DFT results

## Ba2AcAu3Si3 (space group P-6m2)
DFT (r2SCAN) results
mass per unit volume: 8.17 g/cm3
energy above the convex hull of competing phases: 26 meV/atom
cohesive energy Ec: 4.29 eV atom⁻¹
DOS at the Fermi level: 0.50 per eV per atom

## Ag2Cd5In4Se12 (space group P21)
r2SCAN+rVV10 results
mass per unit volume: 5.48 g/cm3
energy above the convex hull of competing phases: 29 meV/atom
cohesive energy Ec: 3.05 eV atom⁻¹

## Tl3NbO4 (space group Ama2)
DFT (r2SCAN) results
mass per unit volume: 7.73 g/cm3
energy above the convex hull of competing phases: 21 meV/atom
cohesive energy Ec: 4.70 eV atom⁻¹

## double perovskite barium magnesium rhenium oxide
DFT (r2SCAN) results
mass per unit volume: 7.31 g/cm3
energy above the convex hull of competing phases: -38 meV/atom
cohesive energy Ec: 5.75 eV atom⁻¹
DOS at the Fermi level: 0.40 per eV per atom

## Cs2Al2As2O7 (space group Imm2)
DFT (r2SCAN) results
mass per unit volume: 3.94 g/cm3
energy above the convex hull of competing phases: -44 meV/atom
cohesive energy Ec: 4.94 eV atom⁻¹

## PbBrF (lead fluorobromide) (space group R-3m)
r2SCAN+rVV10 results
mass per unit volume: 6.56 g/cm3
cohesive energy Ec: 3.59 eV atom⁻¹

## CsAu (cesium auride) (space group Pm-3m)
r2SCAN+rVV10 results
mass per unit volume: 7.45 g/cm3
energy above the convex hull of competing phases: -15 meV/atom
cohesive energy Ec: 2.61 eV atom⁻¹
measured: density 7.065 g/cm³ (CsCl type)

## Na3NbSe4 (space group C2)
r2SCAN+rVV10 results
mass per unit volume: 4.10 g/cm3
energy above the convex hull of competing phases: -48 meV/atom
cohesive energy Ec: 3.78 eV atom⁻¹